DFT results

Crystal & Space group & Case & Method & Remark & Result \\
\hline
3C-SiC & F-43m & Bi on C's site, in the growth that favours it most, with chemical potentials relative to the elements of 0 eV for Bi and -0.59 eV for C & r2SCAN with HSE06 band edges & not converged with the cell's size; not checked against measurements & formation energy with Fermi level at valence band top (charge +2) 6.35 eV; formation energy with Fermi level at valence band top (charge +1) 6.69 eV; formation energy with Fermi level in mid gap 7.80 eV \\
C & Fd-3m & O on C's site, in the growth that favours it most, with chemical potentials relative to the elements of -2.1 eV for O and 0.12 eV for C & r2SCAN with HSE06 band edges & a lower state may be missing; not checked against measurements & formation energy with Fermi level at valence band top (charge 0) 7.23 eV; formation energy with Fermi level in mid gap 7.23 eV \\
diamond-cubic Ge & - & substitutional manganese impurity, best-case growth conditions for incorporation, μ_Mn = -0.45 eV and μ_Ge = 0 eV with the elemental standard states as zero & r2SCAN with HSE06 band edges & an unsure finite-size correction; not converged with the cell's size; not checked against measurements & formation energy with Fermi level at valence band top (charge 0) 1.59 eV \\
zinc-blende ZnSe & F-43m & Si on Zn's site, in the growth that favours it most, with chemical potentials relative to the elements of 0 eV for Si and -0.93 eV for Zn & r2SCAN with HSE06 band edges & not checked against measurements & formation energy with Fermi level at valence band top (charge +2) -1.16 eV; formation energy with Fermi level at valence band top (charge +1) 0.53 eV; formation energy with Fermi level at valence band top (charge 0) 2.32 eV; formation energy with Fermi level in mid gap 1.27 eV \\
α-Si3N4 & P31c & arsenic on the silicon site, at the 6c position, 4 × N at ⟨d⟩ = 1.74 Å, under the growth limit most favourable to the dopant (Δμ_As = 0 eV, Δμ_Si = -1.6 eV, zero = pure element) & r2SCAN with HSE06 band edges & not checked against measurements & formation energy with Fermi level at valence band top (charge +1) 0.86 eV; formation energy with Fermi level at valence band top (charge 0) 4.71 eV; formation energy with Fermi level at valence band top (charge -1) 7.69 eV; formation energy with Fermi level at valence band top (charge -2) 12.92 eV; formation energy with Fermi level in mid gap 3.93 eV \\
wurtzite CdSe & - & tungsten at an interstitial site, at the chemical-potential limit giving the lowest formation energy, Δμ(W) = 0 eV (elemental reference) & r2SCAN+rVV10 with HSE06 band edges & a lower state may be missing; an unsure finite-size correction; not checked against measurements & formation energy with Fermi level at valence band top (charge +5) 2.59 eV; formation energy with Fermi level at valence band top (charge +4) 2.15 eV; formation energy with Fermi level at valence band top (charge +3) 1.65 eV; formation energy with Fermi level in mid gap 4.02 eV \\
macedonite (TiPbO3) & - & tungsten on the lead site, best-case growth conditions for incorporation, μ_W = -1.73 eV and μ_Pb = 0 eV with the elemental standard states as zero & r2SCAN with HSE06 band edges & not checked against measurements & formation energy with Fermi level at valence band top (charge +4) -3.32 eV; formation energy with Fermi level at valence band top (charge +3) -2.33 eV; formation energy with Fermi level at valence band top (charge +2) -0.32 eV; formation energy with Fermi level in mid gap 2.26 eV \\
monoclinic Ga2O3 & - & sodium on the gallium site, 4i Wyckoff site, 6 O neighbours, mean distance 1.99 Å, most favourable growth conditions, Δμ_Na = -2.47 eV and Δμ_Ga = -3.57 eV relative to the elemental phases & r2SCAN with HSE06 band edges + a polaron self-interaction correction & not checked against measurements & formation energy with Fermi level at valence band top (charge -1) 5.46 eV \\
bixbyite In2O3 & Ia-3 & fluorine at an interstitial site, at the chemical-potential limit giving the lowest formation energy, Δμ(F) = -2.84 eV (elemental reference) & r2SCAN with HSE06 band edges & a lower state may be missing; not checked against measurements & formation energy with Fermi level at valence band top (charge +1) 2.76 eV; formation energy with Fermi level at valence band top (charge -1) 3.50 eV; formation energy with Fermi level in mid gap 2.20 eV \\
rhombohedral MoS2 & - & antimony on the sulfur site, at the 3a Wyckoff position, CN = 3 (Mo), d_avg = 2.40 Å, growth conditions most favourable for incorporation, Δμ(Sb) = -0.04 eV, Δμ(S) = -1.44 eV, zero = pure element & r2SCAN+rVV10 with HSE06 band edges & not converged with the cell's size; not checked against measurements & formation energy with Fermi level at valence band top (charge -1) 1.35 eV; formation energy with Fermi level in mid gap 0.63 eV \\
monoclinic ZrO2 & - & silver at an interstitial site, at the chemical-potential limit giving the lowest formation energy, Δμ(Ag) = 0 eV (elemental reference) & r2SCAN with HSE06 band edges & a lower state may be missing; not checked against measurements & formation energy with Fermi level at valence band top (charge +2) -0.41 eV; formation energy with Fermi level at valence band top (charge +1) 1.28 eV; formation energy with Fermi level at valence band top (charge 0) 5.85 eV; formation energy with Fermi level at valence band top (charge -1) 10.22 eV; formation energy with Fermi level in mid gap 3.88 eV \\
diamond cubic Si & - & substitutional phosphorus impurity, best-case growth conditions for incorporation, μ_P = -0.36 eV and μ_Si = 0 eV with the elemental standard states as zero & r2SCAN with HSE06 band edges & not checked against measurements & formation energy with Fermi level at valence band top (charge +1) -0.30 eV; formation energy with Fermi level in mid gap 0.27 eV \\
wurtzite GaN & P63mc & Au on Ga's site, in the growth that favours it most, with chemical potentials relative to the elements of -0.17 eV for Au and -0.27 eV for Ga & r2SCAN with HSE06 band edges & not checked against measurements & formation energy with Fermi level at valence band top (charge +2) 5.62 eV; formation energy with Fermi level at valence band top (charge +1) 5.38 eV; formation energy with Fermi level at valence band top (charge 0) 6.38 eV; formation energy with Fermi level at valence band top (charge -1) 8.08 eV; formation energy with Fermi level at valence band top (charge -2) 10.43 eV; formation energy with Fermi level in mid gap 6.38 eV \\
alpha-Bi2Te3 & - & boron at an interstitial site, at the chemical-potential limit giving the lowest formation energy, Δμ(B) = 0 eV (elemental reference) & r2SCAN+rVV10 with HSE06 band edges & a lower state may be missing; not checked against measurements & formation energy with Fermi level at valence band top (charge +3) 0.99 eV; formation energy with Fermi level at valence band top (charge +2) 1.66 eV; formation energy with Fermi level at valence band top (charge +1) 1.92 eV; formation energy with Fermi level at valence band top (charge -3) 5.60 eV; formation energy with Fermi level in mid gap 2.25 eV \\
zinc-blende CdS & F-43m & interstitial Ru, in the growth that favours it most, with chemical potentials relative to the elements of 0 eV for Ru & r2SCAN with HSE06 band edges & a lower state may be missing; the defect may not keep this charge in a larger cell; an unsure finite-size correction; not checked against measurements & formation energy with Fermi level at valence band top (charge +4) 0.75 eV \\
alpha-quartz GeO2 & P3121 & gallium on the germanium site, best-case growth conditions for incorporation, μ_Ga = -3.61 eV and μ_Ge = -3.08 eV with the elemental standard states as zero & r2SCAN with HSE06 band edges + a polaron self-interaction correction & not checked against measurements & formation energy with Fermi level at valence band top (charge 0) 2.20 eV \\
zinc blende GaSb & F-43m & silicon at an interstitial site, at the chemical-potential limit giving the lowest formation energy, Δμ(Si) = 0 eV (elemental reference) & r2SCAN+rVV10 with HSE06 band edges & an unsure finite-size correction; a lower state may be missing; the defect may not keep this charge in a larger cell; not checked against measurements & formation energy with Fermi level at valence band top (charge -2) 5.72 eV \\
ferroelectric NbLiO3 & - & molybdenum on the lithium site, best-case growth conditions for incorporation, μ_Mo = 0 eV and μ_Li = -2.19 eV with the elemental standard states as zero & r2SCAN with HSE06 band edges & not checked against measurements & formation energy with Fermi level at valence band top (charge +3) -9.87 eV; formation energy with Fermi level at valence band top (charge +2) -6.66 eV; formation energy with Fermi level at valence band top (charge +1) -2.71 eV; formation energy with Fermi level at valence band top (charge 0) 1.35 eV; formation energy with Fermi level at valence band top (charge -1) 5.36 eV \\
GaInZnO4 & R3m & chromium on the zinc site, best-case growth conditions for incorporation, μ_Cr = -1.77 eV and μ_Zn = -0.21 eV with the elemental standard states as zero & r2SCAN with HSE06 band edges & not checked against measurements & formation energy with Fermi level at valence band top (charge +2) -4.02 eV; formation energy with Fermi level at valence band top (charge +1) -1.76 eV; formation energy with Fermi level in mid gap -0.99 eV \\
2H-MoTe2 & P63/mmc & silicon on the molybdenum site, best-case growth conditions for incorporation, μ_Si = -0.29 eV and μ_Mo = -0.92 eV with the elemental standard states as zero & r2SCAN+rVV10 with HSE06 band edges & not checked against measurements & formation energy with Fermi level at valence band top (charge +1) 1.88 eV; formation energy with Fermi level at valence band top (charge 0) 2.21 eV; formation energy with Fermi level at valence band top (charge -1) 2.88 eV; formation energy with Fermi level at valence band top (charge -2) 3.96 eV; formation energy with Fermi level in mid gap 2.21 eV \\
hafnon (HfSiO4) & - & boron on the hafnium site, best-case growth conditions for incorporation, μ_B = -4.7 eV and μ_Hf = -9.45 eV with the elemental standard states as zero & r2SCAN with HSE06 band edges + a polaron self-interaction correction & not checked against measurements & formation energy with Fermi level at valence band top (charge 0) 5.29 eV \\
alpha-SnO & - & arsenic on the oxygen site, best-case growth conditions for incorporation, μ_As = -0.2 eV and μ_O = -2.93 eV with the elemental standard states as zero & r2SCAN+rVV10 with HSE06 band edges + a hydrogenic model with r2SCAN's band mass & an unsure finite-size correction; not converged with the cell's size; not checked against measurements & formation energy with Fermi level at valence band top (charge 0) 2.65 eV \\
anatase TiO2 & I41/amd & interstitial Ar, in the growth that favours it most, with chemical potentials relative to the elements of 0 eV for Ar & r2SCAN with HSE06 band edges & a lower state may be missing; not checked against measurements & formation energy with Fermi level at valence band top (charge +1) 4.28 eV; formation energy with Fermi level at valence band top (charge 0) 5.64 eV \\
rhombohedral Sb2Te3 & - & tin on the tellurium site, at the 6c position, 3 × Sb at ⟨d⟩ = 3.00 Å, under the growth limit most favourable to the dopant (Δμ_Sn = -0.34 eV, Δμ_Te = -0.22 eV, zero = pure element) & r2SCAN+rVV10 with HSE06 band edges & an unsure finite-size correction; a lower state may be missing; not checked against measurements & formation energy with Fermi level at valence band top (charge -2) 1.14 eV; formation energy with Fermi level in mid gap 0.71 eV \\
2H-WS2 & - & argon at an interstitial site, at the chemical-potential limit giving the lowest formation energy, Δμ(Ar) = 0 eV (elemental reference) & r2SCAN+rVV10 with HSE06 band edges & a lower state may be missing; not converged with the cell's size; not checked against measurements & formation energy with Fermi level at valence band top (charge 0) 3.91 eV; formation energy with Fermi level in mid gap 3.91 eV \\
wurtzite InN & P63mc & As on N's site, with chemical potentials relative to the elements of -0.78 eV for As and -0.2 eV for N & r2SCAN with HSE06 band edges & an unsure finite-size correction; not converged with the cell's size; not checked against measurements & formation energy with Fermi level at valence band top (charge +1) 1.36 eV; formation energy with Fermi level in mid gap 1.70 eV \\
ferroelectric orthorhombic HfO2 & - & nickel at an interstitial site, each chemical potential set to the energy per atom of the pure element & DFT-HSE06 & a lower state may be missing; a hybrid suits this metal reservoir poorly; not checked against measurements & formation energy with Fermi level at valence band top (charge 0) 4.02 eV; formation energy with Fermi level at valence band top (charge -2) 14.13 eV \\
zinc blende ZnTe & - & tantalum at an interstitial site, at the chemical-potential limit giving the lowest formation energy, Δμ(Ta) = 0 eV (elemental reference) & r2SCAN+rVV10 with HSE06 band edges & a lower state may be missing; an unsure finite-size correction; not checked against measurements & formation energy with Fermi level at valence band top (charge +4) 2.57 eV; formation energy with Fermi level at valence band top (charge +3) 1.85 eV \\
zinc blende GeSi & F-43m & bismuth on the silicon site, best-case growth conditions for incorporation, μ_Bi = 0 eV and μ_Si = 0 eV with the elemental standard states as zero & r2SCAN with HSE06 band edges + a hydrogenic model with r2SCAN's band mass & not checked against measurements & formation energy with Fermi level at valence band top (charge 0) 1.85 eV \\
B-Ta2O5 & C2/c & interstitial Mo, with the pure elements as reservoirs & DFT-HSE06 & a lower state may be missing; an unsure finite-size correction; a hybrid suits this metal reservoir poorly; not checked against measurements & formation energy with Fermi level at valence band top (charge +6) -15.22 eV \\
InAl7N8 & Cm & Mo on Al's site, an ordered alloy, on the 4b site with 4 N neighbours at a mean 1.90 Å, with chemical potentials relative to the elements of -1.07 eV for Mo and -3.06 eV for Al & r2SCAN with HSE06 band edges & not checked against measurements & formation energy with Fermi level at valence band top (charge +2) -2.02 eV; formation energy with Fermi level at valence band top (charge +1) -0.25 eV; formation energy with Fermi level at valence band top (charge 0) 3.28 eV; formation energy with Fermi level at valence band top (charge -1) 7.82 eV; formation energy with Fermi level at valence band top (charge -2) 12.43 eV; formation energy with Fermi level in mid gap 2.01 eV \\
α-quartz SiO2 & - & zirconium on the silicon site, best-case growth conditions for incorporation, μ_Zr = -2.43 eV and μ_Si = 0 eV with the elemental standard states as zero & r2SCAN with HSE06 band edges & not converged with the cell's size; not checked against measurements & formation energy with Fermi level at valence band top (charge 0) 1.84 eV; formation energy with Fermi level at valence band top (charge -1) 9.34 eV; formation energy with Fermi level at valence band top (charge -2) 16.17 eV; formation energy with Fermi level in mid gap 1.84 eV \\